First-principles data

crystal & symmetry & case & measured & method & computed band gap [eV] \\
\hline
CrO$_{3}$ (chromic anhydride) & Ama2 & +2% uniaxial strain along [100] & unstrained CrO3 (Ama2): optical gap 2.0 eV & r2SCAN meta-GGA & 2.01 \\